the (010) Al2Ti surface (space group Pmmn) (slab thickness = 7.5 Å) was studied in DFT (LDA), where its DOS within ~0.2 eV of EF equals 0.803 states/eV per atom.
Within DFT-PBEsol, the (010) Ru2Cr surface (space group Pnma) (slab thickness = 4.0 Å) is found to have a DOS within ~0.2 eV of EF of 1.224 states/eV per atom, a spin polarisation near the Fermi level of 20.20 % and a largest local spin magnetic moment μ_spin of 1.518 μB.
Y4RuCu3 (space group P4/mmm) was studied in r2SCAN+SOC, where its DOS within ~0.2 eV of EF equals 0.631 states/eV per atom.
The (11-20) surface of BaPtZn (space group P63/mmc) (8.8 Å film) was studied in optB88-vdW, where its DOS within ~0.2 eV of EF equals 0.381 states/eV per atom.
Within DFT-HSE06, AuIrLa3 (space group Cmcm) is found to have a DOS within ~0.2 eV of EF of 0.641 states/eV per atom.
Within DFT (LDA), a (100)-oriented film of Al3MoTi2 (approximately 8 Å thick, indexed in the unit cell of the ordered structure) is found to have a DOS within ~0.2 eV of EF of 0.608 states/eV per atom.
Within DFT-HSE06, the (110) AlZn4Ti5 surface (space group P4/mmm) (slab thickness = 4.0 Å) is found to have a DOS within ~0.2 eV of EF of 0.372 states/eV per atom, a spin polarisation near the Fermi level of -29.30 % and a largest local spin magnetic moment μ_spin of 1.180 μB.
Within DFT-PBEsol, the (11-20) NbTa2CN2 surface (space group P3m1) (slab thickness = 5.9 Å) is found to have a DOS within ~0.2 eV of EF of 0.580 states/eV per atom.
A (001)-oriented film of InAu3 (around 10 angstroms thick, outermost indium swapped out for aluminum) was studied in DFT-HSE06 (remark: doubtful), where its DOS within ~0.2 eV of EF equals 0.279 states/eV per atom.
Within DFT-r2SCAN, the (110) surface of CuInSn2 (space group P4/mmm) (4.5 Å film) (remark: doubtful) is found to have a DOS within ~0.2 eV of EF of 0.530 states/eV per atom.
the (110) IrCrTi2 surface (space group Fm-3m) (slab thickness = 8.6 Å) was studied in mBEEF, where its DOS within ~0.2 eV of EF equals 0.749 states/eV per atom, its spin polarisation near the Fermi level equals -39.50 % and its largest local spin magnetic moment μ_spin equals 3.715 μB.
the (110) AuMgBa2 surface (space group P4/mmm) (slab thickness = 8.5 Å) was studied in rev-vdW-DF2, where its DOS within ~0.2 eV of EF equals 1.172 states/eV per atom.
PtV2 (space group I4/mmm) was studied in r2SCAN+SOC, where its DOS within ~0.2 eV of EF equals 1.151 states/eV per atom and its mean Fermi speed equals 2.899 10⁵ m/s.
Ag4Au (space group I4/m) was studied in WC, where its DOS within ~0.2 eV of EF equals 0.263 states/eV per atom.
Within DFT-PBEsol, the (001) Co6Mn5Si surface (space group Immm) (slab thickness = 5.9 Å) is found to have a DOS within ~0.2 eV of EF of 1.193 states/eV per atom, a spin polarisation near the Fermi level of 24.80 % and a largest local spin magnetic moment μ_spin of 3.242 μB.
the (001) Al2GaMg2 surface (space group P2/m) (slab thickness = 13.8 Å) was studied in r2SCAN+D3(BJ), where its DOS within ~0.2 eV of EF equals 0.492 states/eV per atom.